{"compound": "monoclinic Zn5SeTe4(010) surface", "space_group": "Cm", "system": "6.4 Å film", "method": "HSE", "calculated VBM–CBM gap [eV]": 2.44}
{"compound": "orthorhombic CaS2", "space_group": "Immm", "method": "GAM", "bulk modulus B [GPa]": 44}
{"compound": "trigonal Zn2CdMgTe4(11-20) surface", "space_group": "P3m1", "system": "8.8 Å film", "method": "HSE", "electron affinity (EA) [eV]": 3.19}
{"compound": "tetragonal In2Pd", "space_group": "I4/mcm", "method": "r²SCAN", "length of lattice vector a [angstrom]": 6.566, "c-axis length [angstrom]": 5.713}
{"compound": "tetragonal AgKSe", "space_group": "P4/nmm", "system": "neutral silver monovacancy, 24-atom cell", "method": "r2SCAN+D3(BJ)-ATM", "calculated widest gap in the density of states around EF [eV]": 1.156, "calculated electronic gap between occupied and empty levels [eV]": 0.000}
{"compound": "orthorhombic Sn3CuAg11Sb", "space_group": "Pmm2", "system": "neutral antimony on the tin site (next to 11 Ag and 1 Cu), 32-atom cell, from the pure elements", "method": "GGA-PBEsol", "formation energy E_f [eV]": 0.26}
{"compound": "monoclinic W3SeS4Te", "space_group": "Cm", "method": "r2SCAN+D3(BJ)", "mh* (harmonic average over directions) [mₑ]": 0.789, "mixing enthalpy with respect to Cm W3S5Te and Cm W3Se5Te [meV per atom]": -2.771}
{"compound": "tetragonal RhCr8(101) surface", "space_group": "I4/mmm", "system": "10.8 Å film", "method": "HISS", "remark": "doubtful: it includes the strain energy of another functional's geometry", "γ_surf [J m⁻²]": 3.39}
{"compound": "tetragonal Cu3NiCo(110) surface", "space_group": "I4mm", "system": "7.0 Å film", "method": "EAM (force field)", "γ_surf [J m⁻²]": 1.70}
{"compound": "tetragonal Ni15FeMn4", "space_group": "P4/mmm", "system": "cobalt substitutional on nickel (site 4 of 6), 6.67% Co", "method": "HISS", "remark": "doubtful: the cell isn't fully relaxed", "average DOS within approximately ±0.4 eV of the Fermi level [states/eV per atom]": 0.230, "DOS spin polarization near EF [%]": -5.10, "total magnetic moment per cell [μ_B]": 31.41, "largest on-site spin moment [μ_B]": 4.083}
{"compound": "rocksalt AmP(110) surface", "system": "6.0 Å film", "method": "HSEsol", "remark": "doubtful: it includes the strain energy of another functional's geometry", "γ_surf [J m⁻²]": 1.15}
{"compound": "trigonal NiSrBaF6", "space_group": "P3m1", "method": "SCAN+rVV10", "volume [Å³ per atom]": 13.2}
{"compound": "wolframite-type MoMgO4(001) surface", "system": "7.3 Å film", "method": "r²SCAN", "γ_surf [J m⁻²]": 1.16}
{"compound": "tetragonal SnCo2Fe2Mn2Si", "space_group": "P-4m2", "method": "GGA-PBEsol", "volume [Å³ per atom]": 11.7}
{"compound": "tetragonal CuNiTe(001) surface", "space_group": "P4/nmm", "system": "17.3 Å film", "method": "r²SCAN", "⟨dNN⟩ [angstrom]": 2.538, "vertical distance between the film's topmost and bottommost nuclei [angstrom]": 14.96, "shortest nearest-neighbor distance [angstrom]": 2.468}
{"compound": "InS", "system": "tin substitutional on indium in a sheet, 1 in 18", "method": "HSE", "remark": "doubtful", "total magnetic moment per cell [μ_B]": 1}
{"compound": "tetragonal AlInCu2S4", "space_group": "I-42m", "method": "vdW-DF3-opt1", "electron effective mass m* [mₑ]": 0.13}
{"compound": "tetragonal In6Pt4Ba(100) surface", "space_group": "I-42m", "system": "10.6 Å film", "method": "PET-MAD-S 1.6 (machine-learned potential)", "γ_surf [J m⁻²]": 1.31}
{"compound": "trigonal AlGa2N3", "space_group": "P31m", "system": "silicon substitutional on gallium (site 1 of 2), 1 in 12", "method": "r²SCAN", "length of lattice vector a [angstrom]": 5.465, "c-axis length [angstrom]": 5.129, "avg. dopant–NN distance (4 neighbors) [angstrom]": 1.779, "volumetric strain based on volume per atom [%]": 0.037}
{"compound": "cubic BiCs2F6(111) surface", "space_group": "Fm-3m", "system": "21.5 Å film", "method": "LDA", "remark": "doubtful: the average over energy may be far from the value at the Fermi level itself, and can even change the other way", "average DOS within approximately ±0.2 eV of the Fermi level [states/eV per atom]": 0.544}
{"compound": "SrSiO3", "space_group": "Pm-3m", "system": "Mo substituting for Si, 1 in 8", "method": "mBEEF", "total magnetic moment per cell [μ_B]": 2}
{"compound": "tetragonal RbBC4N4", "space_group": "I41/a", "system": "germanium substitutional on boron, 1 in 4", "method": "BEEF-vdW", "total magnetic moment per cell [μ_B]": 1}
{"compound": "tetragonal Ni3Pt3Fe7Mn", "space_group": "P4mm", "method": "HSE", "formation energy from the elements [eV per atom]": -0.28}
{"compound": "ZrInTe", "space_group": "I4/mmm", "system": "(100) surface, 8.0 Å film", "method": "HSE", "remark": "doubtful", "average DOS within approximately ±0.2 eV of the Fermi level [states/eV per atom]": 0.495}